DFT results

formula & symmetry & case & theory & remark & result \\
\hline
amorphous GeO2 with one added Ir atom & - & most stable site in each amorphous cell, cell-averaged & r2SCAN & not checked against measurements; a learned potential made the glass & triple donor level (3+/2+) above E_v 0.65 eV; double donor level (2+/+) above E_v 1.17 eV; donor level (+/0) above E_v 2.16 eV; acceptor level (0/-) above E_v 2.83 eV \\
GaN(10-10) surface with each top-layer Ga capped by one NH2 and each top-layer N by one H & - & band of the Ga-N stretch of NH2 bonded to Ga (mixed with the antisymmetric Ga-N stretch of NH bonded to three Ga; 6 modes per cell), cell covering 1.0 square nanometres & r2SCAN+rVV10 & - & min. harmonic freq. in the band 585 cm^-1; harmonic frequency ω of the band's highest-frequency mode 616 cm^-1 \\
the reaction Ru(PhEt)(chd)* → Ru(cyclo[CH2CHCHCHCHCH])(PhEt)* + H* on Ru(0001) precovered with 7.5 CO per nm² & - & 1.59 nm² cell, PhEt: ethylbenzene, chd: 1,3-cyclohexadiene & optB88-vdW//rev-vdW-DF2 & the same calculation in rev-vdW-DF2 missed its lab check on clean surfaces' barriers & forward activation barrier from the adsorbed reactant 0.42 eV; transition-state energy relative to that on the clean surface, both referenced to the gas phase -0.58 eV \\
α-quartz silica & P3_221 & substitutional C on the Si site complexed with substitutional S on the O site, charge -1, spin 1/2, about C1 symmetry, nucleus: Si with 4 O at 1.60 to 1.62 Å, 2.92 Å from the atom with the most spin & HSE06 & a lower, rearranged state exists; the isotropic part lacks core polarization & ²⁹Si HFC A_xx (principal value of smallest magnitude) -30.3 MHz; intermediate-magnitude principal value of the ²⁹Si hyperfine tensor -30.4 MHz; ²⁹Si HF tensor principal value A_ii (largest in magnitude) -39.5 MHz \\
gallium phosphide (GaP) & - & substitutional N on the P site complexed with substitutional O on the P site, charge 0, Cs symmetry, local vibrational mode: the 3rd highest of 5 & r2SCAN & - & vibrational frequency in the harmonic approximation 457 cm^-1; harmonic frequency calculated in the 64-atom host supercell with one k-point 460 cm^-1; harmonic LVM frequency (defect nitrogen as ¹⁵N instead of ¹⁴N) 444 cm^-1 \\
bare AlN(10-10) & - & F atom (bonded to Al of the surface; one of 2 alike) of reacted XeF2 (split into Xe (on Al) and 2 × F (on Al)), coverage 1.08 per nm² & PBEsol ΔSCF on r2SCAN+rVV10 geometries & its lab check passed, but had no case like this; other products may be lower & F 1s BE (vs. E_vac of the adsorbate-free surface, one-point calibration to experiment) 689.00 eV \\
freestanding (110)-oriented rutile TiO2 (P42/mnm) film 6 cation layers thick & - & dopants in the second cation layer: 2 Ga for Ti and 1 O vacancy in a bare 2×1 cell of 38 Å² & one-shot HSE06 on r2SCAN+rVV10 orbitals and geometries & not checked against measurements; one-shot gaps come out too wide in this compound; the k-mesh can miss a band edge & electron affinity (E_vac − E_C), near-dopant face 4.84 eV; E_vac − E_CBM at the far surface 4.44 eV; computed E_g (counting any surface states) 3.9 eV \\
Sn on Ga's site with added H near the interface of amorphous Al2O3 on β-Ga2O3(-201) & - & depth 2.3 Å in β-Ga2O3 (from interface 1) & HSE06 & one site in one model; its depth differs with its charge; not checked against measurements & binding energy (positive if bound) relative to a free H atom (Fermi level at the VBM of β-Ga2O3) 5.02 eV; binding energy (positive if bound) relative to a free H atom (Fermi level at mid-gap of β-Ga2O3) 2.92 eV; binding energy (positive if bound) relative to a free H atom (Fermi level at the CBM of β-Ga2O3) 0.83 eV \\
(CH3)2NNH2 adsorbed on Pt(111) & - & - & detailed balance with unit sticking on optB88-vdW//rev-vdW-DF2 & the same calculation in rev-vdW-DF2 missed its lab check on binding energies & log10 of the rate constant for desorption in s⁻¹ at 200 °C -0.7; log10 of the rate constant for desorption in s⁻¹ at 300 °C 2.4; log10 of the rate constant for desorption in s⁻¹ at 400 °C 4.5 \\
bilayer of GaSe-type GaInS2 (S-In-Ga-S from the bottom) on GaSe-type GaInS2 (S-Ga-In-S from the bottom) in AbbA BccB stacking & - & stacking listed bottom to top, anions in uppercase & LDA & not checked against measurements & VBM relative to the vacuum level above -5.978 eV; CBM energy referenced to the top-surface vacuum level -4.429 eV \\
V_O defect in the interface region of a-ZrO2 on a-Al2O3 & - & 0.6 Å into the a-ZrO2 from interface 1 & HSE06 & one site in one model; a lower structure may be missing; this method missed its lab check & defect level (+2/+1) above E_V of a-ZrO2 4.00 eV \\
amorphous InGaZnO4 with no surface termination & - & one impact of a neutral 15 eV Ar atom, normal incidence, aimed 0.1 Å from the highest In atom, on a line passing 1.69 Å from O at the top and 0.10 Å from In 1.2 Å below the top, slab at 0 K, at the moment of greatest force on the projectile & RPBE on r2SCAN geometries & not checked against measurements; one trajectory, not a mean; a learned potential made the glass & potential energy referenced to the undisturbed surface and a distant projectile 11.46 eV \\